According to PBEsol, Ge2SiN4 (I-42d) (-2.4% biaxial strain in the (001) plane) has an a of 6.596 angstrom, a unit-cell parameter c of 6.824 angstrom, a ρ of 5.131 g cm⁻³, an average nearest-neighbor distance of 1.772 angstrom, a min. Ge–1NN distance of 1.845 angstrom and a maximum first-shell Ge–neighbour separation r_max of 1.851 angstrom.